When silicon at an interstitial site (Si_i) in romarchite (SnO) is calculated with r2SCAN+rVV10, the distance from the Si atom to its nearest neighbour, O (charge +2) is 1.75 Å.
When silicon at the oxygen position (Si_O) in monoclinic Ga2O3 (on the 4i site with 3 Ga neighbours at a mean 1.87 Å) is calculated with hybrid DFT (HSE06), the distance from the Si atom to its nearest neighbour, O (charge +6) is 1.74 Å and the displacement of the Si atom from the lattice site (charge +6) is 2.13 Å.